DFT results

Formula	Space group	System	Method	Computed bandgap energy [eV]
monoclinic AuAlS2	C2/c	(001) facet, 11.7-Å-thick slab	r2SCAN	2.01
ScAgAs2	-	(101) thin film, ≈11-Å-thick layer, indices in the ordered crystal's lattice basis	HISS	0.00